Computed values

orthorhombic ordered Si0.5Ge0.5O2 in Pnc2; SevenNet-0+D3(BJ) (machine-learned potential); volume: 8.5 A^3/atom
pyrite-type PdSe2, Bi at the Se position, 12.5% Bi-doped; optB86b-vdW; density of states within about 0.4 eV of the Fermi energy: 0.564 states/eV per atom
triclinic ordered Si1.5Ge0.5N2O in P1; GGA-PBEsol; mixing enthalpy with respect to Cmc21 Si2N2O and Cmc21 Ge2N2O: 1.748 meV per atom
rhombohedral Cd2TiSnO6 in R3; LDA; incompressibility: 162 GPa
orthorhombic MnSTe in Pca2_1; GGA-PBE; magnetization M: 0.38 μB per atom
rock-salt TiN in Fm-3m; GGA-PBE; density of states within about 0.2 eV of the Fermi energy: 0.424 states/eV per atom; Fermi velocity averaged over the Fermi surface: 7.038 10⁵ m/s
orthorhombic VMnAlB2(010) surface in Amm2, t_film = 7.3 Å; SevenNet-0 (machine-learned potential); surface energy σ: 2.61 J/m²
TiGeO4 in Cmmm, (010) surface, 9.8 Å film; SevenNet-l3i5 (machine-learned potential); surface energy σ: 0.96 J/m²
SnGe4Si in P3m1, (11-20) surface, 8.2 Å film, hydrogen-capped; GGA-PBEsol; nucleus-to-nucleus film thickness excluding hydrogen atoms: 6.457 Å; d_min (non-H atoms only): 2.391 Å
hexagonal TaSe2 in P6_3/mmc; PBE+D3(BJ); lattice parameter along the a axis: 3.422 Å; lattice constant c: 12.67 Å; crystallographic density D_x: 8.758 g/cm³; mean nearest-neighbour (NN) spacing: 2.595 Å; average layer-to-layer distance: 6.335 Å [observed: a = 3.436 Å (2H (C27)), density 8.66 g/cm³ (2H)]
orthorhombic GaAl2P3 in C222, Ge at the Al position (site 1 of 3), substitution level 1/8; GGA-PBEsol; calculated max. energy gap near E_F: 1.175 eV; calculated highest occupied to lowest unoccupied eigenvalue gap: 0.000 eV
orthorhombic ordered Sc0.8Al0.2N in Immm; PET-OMAD-S (machine-learned potential); volume: 10.6 A^3/atom
trigonal Li2MnN2 in P-3m1, neutral N vacancy, 45 atoms/cell; PBE0 (remark: doubtful); calculated max. energy gap near E_F: 0.735 eV; calculated highest occupied to lowest unoccupied eigenvalue gap: 0.000 eV
Zn4Pb3GeO8, sheet; MACE-MPA-0 (machine-learned potential); formation energy: -1.18 eV per atom
3R-MoS2 in R3m, sheet, 4 layers; GGA-PBE; calculated band gap: 0.86 eV
cubic ordered GaSb0.75P0.25 in P-43m, Cd at the Ga position, substitution level 1/16; r²SCAN; density of states within about 0.4 eV of the Fermi energy: 0.187 states/eV per atom
w-BN(10-10) surface, t_film = 8.8 Å; GGA-PBEsol; mean nearest-neighbour (NN) spacing: 1.497 Å; vertical distance between the film's topmost and bottommost nuclei: 7.216 Å; shortest nearest-neighbor distance: 1.391 Å
W2SSe3 in P2/m, sheet, 2 layers; r²SCAN; CBM depth below vacuum: 3.61 eV
tetragonal AuAg9In2 in P4/mmm, Pb at the In position, substitution level 1/4; AM05 (remark: doubtful: it includes the strain energy of another functional's geometry); substitution energy E_sub: 0.82 eV
PtCu3 in Pm-3m, (111) surface, 10.8 Å film; GGA-PBE; E_vac − E_F: 5.03 eV
FeB, (001) slab, ~7 Å thick; GGA-PBEsol; magnetization M: 0.67 μB per atom
cubic ordered Si0.25Ge0.75C in P-43m; GGA-PBEsol; calculated band gap: 1.65 eV
δ-TiH2 in Fm-3m, neutral Ti vacancy, 48-atom cell, Ti-rich; GGA-PBEsol; defect formation enthalpy ΔH_f: 2.51 eV
tetragonal InSiGeNbO8 in I-4m2; GGA-PBEsol (remark: doubtful); mean nearest-neighbour (NN) distance of germanium for a coordination number of 4: 1.746 Å
Bi2Sb2Se3S3, sheet; LDA (remark: doubtful: it includes the strain energy of another functional's geometry); formation energy: -0.28 eV per atom
orthorhombic ordered Sc0.5In0.25Al0.25N in Pmm2; vdW-DF2; calculated max. energy gap near E_F: 1.317 eV; calculated highest occupied to lowest unoccupied eigenvalue gap: 1.317 eV
Ta3VO10 in Amm2, Mo substituting for Ta (site 3 of 3), 1 in 9; r²SCAN; lattice parameter along the a axis: 6.991 Å; unit cell dimension b: 7.210 Å; lattice constant c: 9.194 Å; average distance from the impurity site to the 5 nearest atoms: 1.867 Å; relative change in mean atomic volume: 1.898 %
SnSi5C6 in P3m1, neutral Si vacancy (site 2 of 5), 36-atom cell, from the pure elements; PET-OMat-S (machine-learned potential); defect formation enthalpy ΔH_f: 6.95 eV
trigonal PbSi3C4(11-20) surface in P3m1, t_film = 8.1 Å; GGA-PBEsol; E_vac − E_VBM: 4.22 eV
monoclinic NiAl5(100) surface in C2/m, t_film = 13.3 Å; r²SCAN (remark: doubtful: it includes the strain energy of another functional's geometry); surface energy σ: 0.93 J/m²
monoclinic ordered W0.5Mo0.5Te2 in C2/m, nanosheet, 1L nanosheet; PET-MAD-S 1.6 (machine-learned potential) (remark: doubtful: it includes the strain energy of another functional's geometry); formation energy: -0.18 eV per atom
monoclinic Ta3Ge5Si(001) surface in C2, t_film = 6.8 Å; GGA-PBEsol (remark: doubtful: it includes the strain energy of another functional's geometry); surface energy σ: 1.97 J/m²